Simulation summary

When a random hcp Ru0.833Ta0.167 alloy is calculated with r²SCAN, the mean q<sub>Bader</sub>(Ta) is 1.26 e and the mean q<sub>Bader</sub>(Ru) is -0.25 e.

We ran r²SCAN on TaC (space group Fm-3m) and found that its average Bader atomic charge, Ta is 2.00 e and its average Bader atomic charge, C is -2.00 e.

When Ta2AlC (space group P63/mmc) is calculated with r²SCAN, the average Bader atomic charge, Ta is 0.97 e, the average Bader atomic charge, Al is -0.05 e and the average Bader atomic charge, C is -1.90 e.